First-principles data

Task: estimate the vdW-DF3-opt1 result for BaSrAlNbO6 (F-43m) (remark: doubtful: the cell and its end members may not have kept one structure).
Answer: energy of mixing from Sr2AlNbO6 and Ba2AlNbO6 in the Fm-3m structure 8.814 meV/atom